compound, symmetry, system, theory, result
ordered Sn0.5Si2.5C, Pmm2, shear strain of +3.6% between the [010] and [100] directions, DFT (r2SCAN), density of electronic states g(E) within roughly 0.2 eV on either side of the Fermi level 0.253 states/eV per atom; strain energy 5.074 meV atom⁻¹; shear stress σs 2.982 GPa
VRh, Cmmm, -2% (001) biaxial strain, DFT-PBEsol, density of electronic states g(E) within roughly 0.2 eV on either side of the Fermi level 0.778 states/eV per atom; average band velocity magnitude at EF 2.693 10⁵ m/s; strain energy 16.39 meV atom⁻¹; mean in-plane stress (negative in compression) -10.13 GPa